the study of a defect in DD-RSH-CAM (with r2SCAN's lattice and size correction) run on perovskite samarium scandium oxide, O-site vacancy (remark: 4f levels left out) finished: depth of the deepest CTL from the closest band edge (DD-RSH-CAM functional) = 3.55 eV, EC − ED of the anion vacancy (DD-RSH-CAM) = 2.61 eV
the study of a defect in DD-RSH-CAM (with r2SCAN's lattice and size correction) run on Li2Mg27Zn8Hf2O40 [P1], O vacancy finished: depth of the deepest CTL from the closest band edge (DD-RSH-CAM functional) = 1.04 eV